| compound | space group | system | measured | method | remark | net spin moment [μB per atom] |
|---|---|---|---|---|---|---|
| trigonal BaOsFeO6 | P-31m | - | - | hybrid DFT (HSE06) | - | 0.31 |
| monoclinic Co4PtNi3 | C2/m | (100)-plane biaxial strain: -1.5% | - | DFT (r2SCAN) | - | 1.22 |
| D03-ordered triiron aluminide | - | [111] axis strained by -3.6%, remaining dimensions unchanged | unstrained Fe3Al (Fm-3m): saturation moment per atom 1.3 μB | hybrid DFT (HSE06) | doubtful: the cells may be in different spin or electronic states, so their differences needn't come from the stated change | 2.03 |
| tetragonal Ti4FeCo3 | P4/mmm | - | - | BEEF-vdW | - | 0.31 |